crystal & case & functional & remark & result \\
\hline
amorphous oxide with a metal composition of In:Ga:Zn = 4:2:3 & hydroxyl's O at interstitial H (charge +1) & r²SCAN with a full core hole & such values missed their lab check; a learned potential made the glass; some sites aren't minima in HSE06; some sites include a lasting rearrangement of the glass & mean shift of the O K-edge absorption onset relative to the same atom in the defect-free structure (16 sites) 1.81 eV; chemical shift of the O K absorption edge onset relative to the same atom with no defect (bottom of the range over 16 sites) 0.93 eV; shift in the O K-edge onset energy relative to the same atom in the defect-free structure, highest value among 16 sites 2.33 eV; spread (1 s.d.) of the X-ray absorption onset shift at the oxygen K edge among 16 sites 0.37 eV; ΔE$_{onset}$ at the O K absorption edge (same atom, with defect minus without), mean over the 3 sites with 2 In + 1 Zn coordination 1.56 eV; ΔE$_{onset}$ at the O K absorption edge (same atom, with defect minus without), mean over the 6 sites with 1 In + 2 Zn coordination 1.98 eV \\
amorphous oxide with a metal composition of In:Ga:Zn = 4:1:1 & O atom (of a hydroxyl; neighbours Ga at 1.96 Å (which has 4 O), In at 2.28 Å (5 O), In at 2.35 Å (5 O); H at 0.972 Å; 0.97 Å from the defect) at interstitial H (charge +1; as a hydroxyl; nearest metals Ga at 2.4 Å, In at 2.7 Å, In at 2.7 Å, Ga at 2.9 Å and Ga at 3.1 Å) & LAK with a full core hole on r²SCAN geometries & such values missed their lab check; a learned potential made the glass & O K-edge XANES onset shift (same atom, with defect minus without) 2.07 eV; shift of the intensity-weighted mean energy of the O K-edge absorption vs. the same atom with the defect absent 0.79 eV \\
Ga$_{2}$O$_{3}$ in the amorphous state & O atom (neighbours Ga at 1.85 Å (which has 4 O), Ga at 1.89 Å (4 O), Ga at 2.05 Å (5 O); 3.57 Å from the defect) at an O vacancy (charge 0; the missing O was bonded to 2 Ga; nearest metals Ga at 1.3 Å, Ga at 1.6 Å, Ga at 3.0 Å, Ga at 3.5 Å and Ga at 3.7 Å) & LAK with a full core hole on r²SCAN geometries & such values missed their lab check; a learned potential made the glass; includes a lasting rearrangement of the glass & O K-edge XANES onset shift (same atom, with defect minus without) -0.41 eV; shift of the intensity-weighted mean energy of the O K-edge absorption vs. the same atom with the defect absent 0.28 eV \\
amorphous InGaZnO$_{4}$ with a low mass density of 5.53 g cm⁻³ & O atom (neighbours Zn at 1.88 Å (which has 3 O), Ga at 1.89 Å (4 O), Zn at 2.07 Å (4 O), Zn at 2.09 Å (4 O); 2.21 Å from the defect) at an O vacancy (charge +2; the missing O was bonded to 2 Ga and 3 Zn; nearest metals Zn at 2.1 Å, Ga at 2.2 Å, Zn at 2.4 Å, Zn at 2.4 Å and Ga at 2.8 Å) & LAK with a full core hole on r²SCAN geometries & such values missed their lab check; a learned potential made the glass; includes a lasting rearrangement of the glass & O K-edge XANES onset shift (same atom, with defect minus without) 0.10 eV; shift of the intensity-weighted mean energy of the O K-edge absorption vs. the same atom with the defect absent -0.28 eV \\
amorphous In-Ga-Zn oxide (In:Ga:Zn = 2:1:2) & O atom (of a hydroxyl; neighbours Ga at 1.91 Å (which has 4 O), Zn at 2.08 Å (5 O), In at 2.57 Å (6 O); H at 0.997 Å; 1.0 Å from the defect) at interstitial H (charge +1; as a hydroxyl; nearest metals Ga at 2.3 Å, Ga at 2.5 Å, Zn at 2.7 Å, Ga at 3.3 Å and In at 3.3 Å) & r²SCAN with half a core hole & such values missed their lab check; a learned potential made the glass; includes a lasting rearrangement of the glass & O K-edge XANES onset shift (same atom, with defect minus without) 1.35 eV; shift of the intensity-weighted mean energy of the O K-edge absorption vs. the same atom with the defect absent 1.31 eV \\
a-InGaO (In:Ga = 1:1) & O atom (neighbours Ga at 1.91 Å (which has 5 O), In at 2.09 Å (4 O), In at 2.13 Å (5 O); 3.06 Å from the defect) at an O vacancy (charge 0; the missing O was bonded to 2 In and 1 Ga; nearest metals In at 1.8 Å, In at 2.3 Å, Ga at 3.0 Å, Ga at 3.1 Å and Ga at 3.3 Å) & LAK with a full core hole on r²SCAN geometries & such values missed their lab check; a learned potential made the glass & O K-edge XANES onset shift (same atom, with defect minus without) -0.62 eV; shift of the intensity-weighted mean energy of the O K-edge absorption vs. the same atom with the defect absent 0.23 eV \\
amorphous In-Zn oxide (In:Zn = 1:3) & O atom (of a hydroxyl; neighbours Zn at 1.98 Å (which has 4 O), Zn at 2.09 Å (4 O), Zn at 2.13 Å (5 O); H at 1.026 Å; 1.03 Å from the defect) at interstitial H (charge +1; as a hydroxyl; nearest metals Zn at 2.3 Å, Zn at 2.3 Å, Zn at 2.5 Å, Zn at 2.5 Å and In at 2.6 Å) & r²SCAN with a full core hole & such values missed their lab check; a learned potential made the glass & O K-edge XANES onset shift (same atom, with defect minus without) 1.60 eV; shift of the intensity-weighted mean energy of the O K-edge absorption vs. the same atom with the defect absent 0.96 eV \\
amorphous oxide with a metal composition of In:Ga:Zn = 1:2:1 & O atom (neighbours Ga at 1.86 Å (which has 4 O), In at 2.13 Å (5 O), In at 2.23 Å (5 O), In at 2.31 Å (6 O); 2.62 Å from the defect) at an O vacancy (charge +2; the missing O was bonded to 1 In and 2 Ga; nearest metals Ga at 2.0 Å, In at 2.4 Å, Ga at 2.6 Å, Zn at 2.6 Å and In at 3.2 Å) & r²SCAN with a full core hole & such values missed their lab check; a learned potential made the glass; includes a lasting rearrangement of the glass & O K-edge XANES onset shift (same atom, with defect minus without) 0.51 eV; shift of the intensity-weighted mean energy of the O K-edge absorption vs. the same atom with the defect absent 0.22 eV \\
amorphous oxide with a metal composition of In:Ga:Zn = 3:1:2 & hydroxyl's O at interstitial H (charge +1) & LAK with a full core hole on r²SCAN geometries & such values missed their lab check; a learned potential made the glass; some sites include a lasting rearrangement of the glass & mean shift of the O K-edge absorption onset relative to the same atom in the defect-free structure (16 sites) 1.99 eV; chemical shift of the O K absorption edge onset relative to the same atom with no defect (bottom of the range over 16 sites) 1.04 eV; shift in the O K-edge onset energy relative to the same atom in the defect-free structure, highest value among 16 sites 2.61 eV; spread (1 s.d.) of the X-ray absorption onset shift at the oxygen K edge among 16 sites 0.37 eV; ΔE$_{onset}$ at the O K absorption edge (same atom, with defect minus without), mean over the 6 sites with 2 In + 1 Zn coordination 1.92 eV; shift of the onset of the O K-edge absorption (relative to the same atom without the defect, mean over the 3 sites where it's bonded to 3 In) 2.43 eV \\
amorphous In-Ga oxide (In:Ga = 3:1) & O atom (neighbours Ga at 1.83 Å (which has 4 O), In at 2.12 Å (5 O), In at 2.14 Å (6 O); 3.62 Å from the defect) at an O vacancy (charge 0; the missing O was bonded to 2 In and 1 Ga; nearest metals Ga at 1.6 Å, In at 2.0 Å, In at 2.6 Å, In at 2.9 Å and In at 3.7 Å) & r²SCAN with half a core hole & such values missed their lab check; a learned potential made the glass & O K-edge XANES onset shift (same atom, with defect minus without) -0.31 eV; shift of the intensity-weighted mean energy of the O K-edge absorption vs. the same atom with the defect absent 0.39 eV \\
amorphous oxide with a metal composition of In:Ga:Zn = 1:3:6 & O atom (neighbours Ga at 1.81 Å (which has 4 O), Zn at 1.88 Å (4 O), Zn at 1.91 Å (4 O); 2.96 Å from the defect) at an O vacancy (charge +2; the missing O was bonded to 1 Ga and 3 Zn; nearest metals Zn at 2.0 Å, Zn at 2.5 Å, Zn at 2.7 Å, Ga at 2.8 Å and Ga at 3.1 Å) & r²SCAN with a full core hole & such values missed their lab check; a learned potential made the glass; includes a lasting rearrangement of the glass & O K-edge XANES onset shift (same atom, with defect minus without) -0.52 eV; shift of the intensity-weighted mean energy of the O K-edge absorption vs. the same atom with the defect absent 0.38 eV \\
amorphous oxide with a metal composition of In:Ga:Zn = 3:1:1 & O atom (neighbours Ga at 1.83 Å (which has 4 O), Zn at 2.02 Å (4 O), In at 2.22 Å (5 O), In at 2.41 Å (6 O); 3.08 Å from the defect) at an O vacancy (charge +2; the missing O was bonded to 2 In, 1 Ga and 1 Zn; nearest metals Zn at 2.1 Å, In at 2.5 Å, In at 2.5 Å, Ga at 2.7 Å and In at 3.5 Å) & r²SCAN with a full core hole & such values missed their lab check; a learned potential made the glass; includes a lasting rearrangement of the glass & O K-edge XANES onset shift (same atom, with defect minus without) 0.27 eV; shift of the intensity-weighted mean energy of the O K-edge absorption vs. the same atom with the defect absent -0.22 eV \\
amorphous In-Ga-Zn oxide (In:Ga:Zn = 1:3:2) & O atom (of a hydroxyl; neighbours Ga at 1.91 Å (which has 4 O), Ga at 1.95 Å (4 O); H at 0.993 Å; 0.99 Å from the defect) at interstitial H (charge +1; as a hydroxyl; nearest metals Ga at 2.4 Å, Ga at 2.5 Å, Ga at 2.5 Å, Ga at 2.7 Å and In at 3.2 Å) & LAK with a full core hole on r²SCAN geometries & such values missed their lab check; a learned potential made the glass & O K-edge XANES onset shift (same atom, with defect minus without) 2.04 eV; shift of the intensity-weighted mean energy of the O K-edge absorption vs. the same atom with the defect absent 1.00 eV \\
amorphous In-Zn oxide (In:Zn = 1:1) & O atom (neighbours Zn at 2.04 Å (which has 4 O), Zn at 2.07 Å (4 O), In at 2.15 Å (5 O), In at 2.21 Å (6 O); 2.74 Å from the defect) at an O vacancy (charge 0; the missing O was bonded to 2 In and 2 Zn; nearest metals Zn at 1.6 Å, In at 2.0 Å, Zn at 2.1 Å, In at 2.3 Å and Zn at 3.4 Å) & LAK with a full core hole on r²SCAN geometries & such values missed their lab check; a learned potential made the glass; it may ionize in a larger cell & O K-edge XANES onset shift (same atom, with defect minus without) -0.36 eV; shift of the intensity-weighted mean energy of the O K-edge absorption vs. the same atom with the defect absent -0.17 eV \\
amorphous oxide with a metal composition of In:Ga:Zn = 5:1:3 & O atom (neighbours In at 2.04 Å (which has 5 O), In at 2.04 Å (5 O), In at 2.13 Å (6 O); 2.35 Å from the defect) at an O vacancy (charge +2; the missing O was bonded to 3 In and 1 Zn; nearest metals In at 2.3 Å, In at 2.7 Å, Zn at 2.7 Å, In at 2.8 Å and In at 3.4 Å) & r²SCAN with half a core hole & such values missed their lab check; a learned potential made the glass; includes a lasting rearrangement of the glass & O K-edge XANES onset shift (same atom, with defect minus without) -0.38 eV; shift of the intensity-weighted mean energy of the O K-edge absorption vs. the same atom with the defect absent 0.25 eV \\
amorphous In-Ga-Zn oxide (In:Ga:Zn = 5:1:6) & O atom (of a hydroxyl; neighbours Zn at 2.12 Å (which has 4 O), Zn at 2.18 Å (4 O), In at 2.22 Å (5 O); H at 0.972 Å; 0.97 Å from the defect) at interstitial H (charge +1; as a hydroxyl; nearest metals Zn at 2.5 Å, Zn at 2.6 Å, In at 2.7 Å, In at 3.0 Å and Zn at 3.3 Å) & r²SCAN with half a core hole & such values missed their lab check; a learned potential made the glass & O K-edge XANES onset shift (same atom, with defect minus without) 2.03 eV; shift of the intensity-weighted mean energy of the O K-edge absorption vs. the same atom with the defect absent 1.08 eV \\